DFT results

compound	system	theory	remark	E_ads of the molecule (negative = bound) [eV]
SiOCH, modeled as methylated amorphous SiO2 with 2.8 Si-CH3 and 1.4 OH per nm²	tricarbonyl(trimethylenemethane)ruthenium adsorbed on a full inhibitor layer of acetic acid (bound by AcOH + OH* → C2H3O2* + H2O; 0.7 per nm²), simulation cell cross-section 1.45 nm²	rev-vdW-DF2//r2SCAN+rVV10	not checked against measurements; one patch of a glass that a learned potential made; the slab may have a lower form	-0.46
amorphous Ta2O5 with 4.7 OH per nm²	(benzene)(1,3-cyclohexadiene)ruthenium adsorbed, 1.27 nm² cell	r2SCAN+rVV10	not checked against measurements; one patch of a glass that a learned potential made; the slab has a lower form	-1.24